Computed values

InAlP2 (001)–NbB interface by r2SCAN with HSE06 band edges (remark: this method failed its lab check) -> ΦBn 1.10 eV, ΦBp 1.14 eV
fluorite-type NiSi2 (110)/pyrochlore La2Zr2O7 (110) contact by r2SCAN+rVV10 with HSE06 band edges (remark: this method failed a lab check: a barrier's change between two metals on one substrate) -> ΦBn 1.80 eV, ΦBp 3.74 eV
Fm-3m DyH2(110) on Cmc21 Ca3Ti2O7(100) by r2SCAN+rVV10 with HSE06 band edges (remark: this method failed a lab check: a barrier's change between two metals on one substrate; 4f levels left out) -> ΦBn 0.24 eV, ΦBp 3.80 eV
a-Si0.7Ho0.3O1.85/GaN stack by r2SCAN with hybrid band edges (remark: a learned potential made the glass; this method failed a lab check: barrier for electrons; 4f levels left out) -> Ec(insulator) - Ec(semiconductor) 3.421 eV
β-Ga2O3 (100)–AuGa2 interface by r2SCAN with HSE06 band edges (remark: this method failed its lab check) -> ΦBn 0.53 eV, ΦBp 3.65 eV
hexagonal Ni3N (0001)/cubic KMgF3 (100) contact by r2SCAN+rVV10 with HSE06 band edges (remark: this method failed a lab check: a barrier's change between two metals on one substrate) -> ΦBn 4.29 eV, ΦBp 5.51 eV
VSi2 on Si(001), with segregated Ir by r2SCAN with HSE06 band edges (remark: this method failed its lab check) -> ΦBn 0.69 eV, ΦBp 0.43 eV
Cmcm ScSi(001) on P63mc GaN(10-10) by r2SCAN+rVV10 with HSE06 band edges (remark: this method failed a lab check: a barrier's change between two metals on one substrate) -> ΦBn 0.81 eV, ΦBp 2.39 eV
Ge (110)–NiGe interface by r2SCAN with HSE06 band edges -> ΦBn 0.57 eV, ΦBp 0.09 eV [lab value: NiGe on Ge: Schottky barrier for electrons = 0.5 eV (single crystal, (100) face, n-type, ideality factor 1.49, current-voltage), Schottky barrier for holes = 0.49 eV (film, 298 K, sulfur-segregated interface, approximate, I-V thermionic emission)]
Pm-3m Cu3Au(111) on P63/mmc WSe2(0001) by r2SCAN+rVV10 with HSE06 band edges (remark: this method failed a lab check: a barrier's change between two metals on one substrate) -> ΦBn 0.51 eV, ΦBp 0.91 eV
cubic Fe4N (100)/tetragonal CuBSe2 (101) contact by r2SCAN+rVV10 with HSE06 band edges (remark: this method failed a lab check: a barrier's change between two metals on one substrate) -> ΦBn 1.54 eV, ΦBp 0.81 eV
H interstitial defect at the TiSi2 (C54)(311) / Si(111) interface, 1.3×10¹⁴ per cm² by HSE06 (remark: an idealized interface; the same calculation in r2SCAN failed its lab check) -> n-type SBH 0.38 eV, SBH for holes 0.77 eV
a-Si0.9Zr0.1O2/WS2 monolayer stack by r2SCAN with hybrid band edges (remark: a learned potential made the glass; this method failed its lab check) -> Ec(insulator) - Ec(semiconductor) 2.799 eV, Ev(semiconductor) - Ev(insulator) 4.501 eV
In2AsP (001)–Hf interface by r2SCAN with HSE06 band edges (remark: this method failed a lab check: a barrier's change between two contacts on one III–V crystal; this method failed a lab check: a barrier's change between two nitrides or other such compounds on Si or Ge) -> ΦBn -0.11 eV, ΦBp 0.86 eV
Ir (111) in contact with SiC (110) (zinc blende type) by r2SCAN+rVV10 with HSE06 band edges -> ΦBn 0.81 eV [lab value: Ir on SiC (4H): Schottky barrier for electrons = 1.46 eV (298 K, as-deposited contact, zero-bias apparent barrier, I-V)]
GaAs (110)–MoSi2 interface by r2SCAN with HSE06 band edges (remark: this method failed a lab check: a barrier's change between two contacts on one III–V crystal; this method failed a lab check: a barrier's change between two nitrides or other such compounds on Si or Ge) -> ΦBn 0.56 eV, ΦBp 0.67 eV
Cu2Sb on N-terminated diamond(001) by r2SCAN with HSE06 band edges (remark: this method failed its lab check) -> ΦBn 3.27 eV, ΦBp 2.03 eV
GaSb (110)–Au interface by r2SCAN with HSE06 band edges (remark: this method failed a lab check: a barrier's change between two contacts on one III–V crystal; this method failed a lab check: a barrier's change between two nitrides or other such compounds on Si or Ge) -> ΦBn 0.43 eV, ΦBp 0.10 eV [lab value: Au on GaSb: Schottky barrier for electrons = 0.61 eV (300 K, n-type, highest reported value), Schottky barrier for holes = 0.1 eV (excess group-V element expected at interface)]
AlSb (001)–HfSi interface by r2SCAN with HSE06 band edges (remark: this method failed a lab check: a barrier's change between two contacts on one III–V crystal; this method failed a lab check: a barrier's change between two nitrides or other such compounds on Si or Ge) -> ΦBn 1.06 eV, ΦBp 0.51 eV
tetragonal MoSi2 (001)/tetragonal Rb2HgO2 (001) contact by r2SCAN+rVV10 with HSE06 band edges (remark: this method failed a lab check: a barrier's change between two metals on one substrate) -> ΦBn 2.67 eV, ΦBp 0.72 eV
GaN (0001)–ZrIr3 interface by r2SCAN with HSE06 band edges (remark: this method failed its lab check) -> ΦBn 1.52 eV, ΦBp 1.63 eV
Os (0001) in contact with zircon-structured HfSiO4 (100) by r2SCAN+rVV10 with HSE06 band edges -> ΦBn 3.03 eV
MAX-phase V2GaC (0001)/orthorhombic LaYO3 (110) contact by r2SCAN+rVV10 with HSE06 band edges (remark: this method failed a lab check: a barrier's change between two metals on one substrate) -> ΦBn 1.99 eV, ΦBp 4.36 eV
monolayer HfS2 on Pb(100) by r2SCAN+rVV10 with HSE06 band edges (remark: this method failed a lab check: a barrier's change between two contacts, against spectra) -> ΦBn 0.259 eV, ΦBp 1.794 eV